Compound, Space group, Functional, Result
BaCd₂O₃, Imm2, r²SCAN, volume 16.0 A^3/atom
Zr₃AlO, Cmcm, r²SCAN, formation enthalpy -1.42 eV per atom
Mo3B2, P4/mbm, PBEsol with the coupling to phonons, Sommerfeld constant γ 9.01 mJ/(mol K²)
MgCrO₄, Cmcm, Boltzmann equation in r²SCAN, "coherence fraction κC/(κP + κC) at 300 K from r2SCAN BTE calculations 3.34 %; ratio of the largest to the smallest principal lattice thermal conductivity at 300 K calculated with r2SCAN 1.81; minimum over directions of the r2SCAN lattice thermal conductivity (LTC) at 300 K 7.34 W/m-K; r2SCAN average phonon linewidth-to-frequency ratio at 300 K 1.5 %; lattice thermal conductivity (κxx + κyy + κzz)/3 at 300 K (r2SCAN, BTE) 9.65 W/m-K"